DFT results

Crystal & Symmetry & Method & net magnetization [μ_B/atom] \\
\hline
Fr2RhF5 & P4/mmm & rMS-RPBEl & 0.0 \\